Sc₂AgIn (space group Fm3̄m) by r2SCAN meta-GGA => DOS within ~0.2 eV of EF 0.740 states/eV per atom, Fermi velocity averaged over the Fermi surface 2.851 10⁵ m/s
VPt₃Zn₂ (space group P4/mmm) by r²SCAN+D3(BJ)-ATM => DOS within ~0.2 eV of EF 0.498 states/eV per atom
MgTaNi₂ (space group Fm3̄m), fixed MgTaRu₂ cell by GGA-PBEsol => DOS within ~0.2 eV of EF 0.924 states/eV per atom, Fermi velocity averaged over the Fermi surface 3.087 10⁵ m/s, maximum atom-resolved spin moment 0.000 μB
CuAl (space group P4/mmm) by GGA-PBEsol => DOS within ~0.2 eV of EF 0.300 states/eV per atom, Fermi velocity averaged over the Fermi surface 8.780 10⁵ m/s